## 4H-SiC in P6$_{3}$mc, C$_{i}$–C$_{Si}$ center, 4H polytype, charge -1, spin 1/2, on the quasi-cubic site of Si, about Cs symmetry, nucleus: Si with 4 C at 1.88 Å, 2.72 Å from the atom with the most spin, mean of 2 alike
r2SCAN on HSE06 geometries results
remark: the isotropic part lacks core polarization
isotropic hyperfine interaction with the ²⁹Si nucleus: -67.1 MHz
anisotropic ²⁹Si hyperfine constant b (A∥ = a + 2b): -3.72 MHz